First-principles data

With DFT-r2SCAN, we obtain for the (10-10) surface of C14 TaCo2 (outermost layer Ta2Co, subsurface 2 Co) an E_vac − E_F of 4.24 eV.